DFT-r2SCAN predicts that Ba5Ir6O18 in Im-3, No. 204 has a chroma C* of 13, a CIELAB L* of 48, a redness (a*) of 13, a color coordinate b* of -1, a minimum plasma energy over polarizations of 0.54 eV and an ω_p,mid/ω_p,max (principal values) of 0.70.